Simulation summary

Si3N4 (space group P31c) (α-Si3N4-type structure, in tension along [2-1-10], other stresses relaxed) was studied in DFT (r2SCAN), where its volumetric strain at a tensile strain of 15% equals 7.7 %, its volumetric strain at a tensile strain of 17.5% equals 8.9 %, its volumetric strain at a tensile strain of 18.4% equals 9.4 %, its volumetric strain at a tensile strain of 18.8% equals 9.6 % and its volumetric strain at a tensile strain of 19.1% equals 9.7 %.